{"compound": "Ga2TeS2", "space_group": "I41md", "system": "gap: G0W0", "method": "the Bethe-Salpeter equation (on r²SCAN's bands)", "lowest singlet exciton binding energy from the Bethe–Salpeter equation [eV]": 0.298, "energy of the first bright exciton relative to the lowest singlet exciton [meV]": 202, "energy spacing from the lowest singlet exciton (S1) to the first nondark one [meV]": 102, "total oscillator strength per unit volume of the lowest-energy bright exciton [per nm³]": 0.88, "lowest bright exciton oscillator strength for optimally polarised light [per nm³]": 1.3}
{"compound": "Cs2Te2", "space_group": "Pbam", "system": "gap: HSE06", "method": "the Bethe-Salpeter equation (on r²SCAN's bands)", "lowest singlet exciton binding energy from the Bethe–Salpeter equation [eV]": 0.666, "energy of the first bright exciton relative to the lowest singlet exciton [meV]": 653, "energy spacing from the lowest singlet exciton (S1) to the first nondark one [meV]": 4, "total oscillator strength per unit volume of the lowest-energy bright exciton [per nm³]": 1.95, "lowest bright exciton oscillator strength for optimally polarised light [per nm³]": 5.9, "E(S1) − E(T1) [meV]": 432.4}
{"compound": "Sr3Al2O6", "space_group": "I4/mmm", "system": "gap: HSE06", "method": "the Bethe-Salpeter equation (on r²SCAN's bands)", "lowest singlet exciton binding energy from the Bethe–Salpeter equation [eV]": 0.824, "energy spacing from the lowest singlet exciton (S1) to the first nondark one [meV]": 675, "E(S1) − E(T1) [meV]": 22.4}
{"compound": "orthorhombic rubidium cyanate", "space_group": "No. 46", "system": "gap: HSE06", "method": "the Bethe-Salpeter equation (on r²SCAN's bands)", "lowest singlet exciton binding energy from the Bethe–Salpeter equation [eV]": 2.119, "energy of the first bright exciton relative to the lowest singlet exciton [meV]": 479, "energy spacing from the lowest singlet exciton (S1) to the first nondark one [meV]": 460, "total oscillator strength per unit volume of the lowest-energy bright exciton [per nm³]": 0.24, "lowest bright exciton oscillator strength for optimally polarised light [per nm³]": 0.7, "E(S1) − E(T1) [meV]": 1136.1}
{"compound": "trigonal Bi₂O₆Sr", "space_group": "No. 162", "system": "gap: HSE06", "method": "the Bethe-Salpeter equation (on r²SCAN's bands)", "lowest singlet exciton binding energy from the Bethe–Salpeter equation [eV]": 0.519, "energy of the first bright exciton relative to the lowest singlet exciton [meV]": 71, "energy spacing from the lowest singlet exciton (S1) to the first nondark one [meV]": 71, "total oscillator strength per unit volume of the lowest-energy bright exciton [per nm³]": 0.83, "lowest bright exciton oscillator strength for optimally polarised light [per nm³]": 1.2, "E(S1) − E(T1) [meV]": 260.5}
{"compound": "trigonal O₈₈SnSr₇Ta₃₂", "space_group": "No. 149", "system": "gap: HSE06", "method": "the Bethe-Salpeter equation (on r²SCAN's bands)", "lowest singlet exciton binding energy from the Bethe–Salpeter equation [eV]": 0.566, "E(S1) − E(T1) [meV]": 19.1}
{"compound": "Al3O3N", "space_group": "R-3m", "system": "gap: HSE06", "method": "the Bethe-Salpeter equation (on r²SCAN's bands)", "lowest singlet exciton binding energy from the Bethe–Salpeter equation [eV]": 0.421, "energy of the first bright exciton relative to the lowest singlet exciton [meV]": 36, "energy spacing from the lowest singlet exciton (S1) to the first nondark one [meV]": 36, "total oscillator strength per unit volume of the lowest-energy bright exciton [per nm³]": 1.19, "lowest bright exciton oscillator strength for optimally polarised light [per nm³]": 1.8, "E(S1) − E(T1) [meV]": 39.6}
{"compound": "monoclinic O₆₄SbSc₁₅Ta₁₆", "space_group": "No. 5", "system": "gap: HSE06", "method": "the Bethe-Salpeter equation (on r²SCAN's bands)", "lowest singlet exciton binding energy from the Bethe–Salpeter equation [eV]": 0.608, "E(S1) − E(T1) [meV]": 117.3}
{"compound": "orthorhombic Mg₃N₄W", "space_group": "No. 31", "system": "gap: HSE06", "method": "the Bethe-Salpeter equation (on r²SCAN's bands)", "lowest singlet exciton binding energy from the Bethe–Salpeter equation [eV]": 1.089, "energy of the first bright exciton relative to the lowest singlet exciton [meV]": 26, "energy spacing from the lowest singlet exciton (S1) to the first nondark one [meV]": 26, "total oscillator strength per unit volume of the lowest-energy bright exciton [per nm³]": 0.16, "lowest bright exciton oscillator strength for optimally polarised light [per nm³]": 0.5, "E(S1) − E(T1) [meV]": 305.8}
{"compound": "trigonal barium niobium gallium silicate", "space_group": "No. 150", "method": "the Bethe-Salpeter equation (on r²SCAN's bands)", "lowest singlet exciton binding energy from the Bethe–Salpeter equation [eV]": 1.573, "energy of the first bright exciton relative to the lowest singlet exciton [meV]": 0.000, "energy spacing from the lowest singlet exciton (S1) to the first nondark one [meV]": 0.000, "total oscillator strength per unit volume of the lowest-energy bright exciton [per nm³]": 0.27, "lowest bright exciton oscillator strength for optimally polarised light [per nm³]": 0.8, "E(S1) − E(T1) [meV]": 286.6}
{"compound": "(XeF2)(IF5)", "space_group": "I4/m", "system": "gap: HSE06", "method": "the Bethe-Salpeter equation (on r²SCAN's bands)", "lowest singlet exciton binding energy from the Bethe–Salpeter equation [eV]": 3.401, "energy of the first bright exciton relative to the lowest singlet exciton [meV]": 1671, "energy spacing from the lowest singlet exciton (S1) to the first nondark one [meV]": 1671, "total oscillator strength per unit volume of the lowest-energy bright exciton [per nm³]": 0.22, "lowest bright exciton oscillator strength for optimally polarised light [per nm³]": 0.3, "E(S1) − E(T1) [meV]": 826.4}
{"compound": "rhombohedral Mg₂P₂Se₆", "space_group": "No. 148", "system": "gap: HSE06", "method": "the Bethe-Salpeter equation (on r²SCAN's bands)", "lowest singlet exciton binding energy from the Bethe–Salpeter equation [eV]": 0.370, "energy spacing from the lowest singlet exciton (S1) to the first nondark one [meV]": 288, "E(S1) − E(T1) [meV]": 180.7}
{"compound": "ferroelectric lithium metatantalate", "method": "the Bethe-Salpeter equation (on r²SCAN's bands)", "lowest singlet exciton binding energy from the Bethe–Salpeter equation [eV]": 0.713, "energy of the first bright exciton relative to the lowest singlet exciton [meV]": 182, "energy spacing from the lowest singlet exciton (S1) to the first nondark one [meV]": 0.000, "total oscillator strength per unit volume of the lowest-energy bright exciton [per nm³]": 1.35, "lowest bright exciton oscillator strength for optimally polarised light [per nm³]": 2.0, "E(S1) − E(T1) [meV]": 166.9}
{"compound": "rhombohedral F₆InP", "space_group": "No. 166", "system": "gap: HSE06", "method": "the Bethe-Salpeter equation (on r²SCAN's bands)", "lowest singlet exciton binding energy from the Bethe–Salpeter equation [eV]": 1.533, "energy of the first bright exciton relative to the lowest singlet exciton [meV]": 0.000, "energy spacing from the lowest singlet exciton (S1) to the first nondark one [meV]": 0.000, "total oscillator strength per unit volume of the lowest-energy bright exciton [per nm³]": 6.81, "lowest bright exciton oscillator strength for optimally polarised light [per nm³]": 20.4, "E(S1) − E(T1) [meV]": 2479.7}
{"compound": "SrSn2O3", "space_group": "Pcca", "system": "gap: HSE06", "method": "the Bethe-Salpeter equation (on r²SCAN's bands)", "lowest singlet exciton binding energy from the Bethe–Salpeter equation [eV]": 0.583, "energy of the first bright exciton relative to the lowest singlet exciton [meV]": 293, "energy spacing from the lowest singlet exciton (S1) to the first nondark one [meV]": 143, "E(S1) − E(T1) [meV]": 366.0}
{"compound": "cubic PRb₃Se₄", "space_group": "No. 217", "method": "the Bethe-Salpeter equation (on r²SCAN's bands)", "lowest singlet exciton binding energy from the Bethe–Salpeter equation [eV]": 0.882, "energy of the first bright exciton relative to the lowest singlet exciton [meV]": 721, "energy spacing from the lowest singlet exciton (S1) to the first nondark one [meV]": 721, "E(S1) − E(T1) [meV]": 316.0}